formula, space group, case, method, atomic p spin population ρp (PAW sphere) [electrons]
alpha-quartz SiO2, P3221, "N on O's site next to interstitial Cu, charge +2, spin 1, about C1 symmetry, nucleus: O with 2 Si at 1.59 to 1.63 Å, 2.61 Å from the atom with the most spin", HSE06 hybrid DFT, 0.038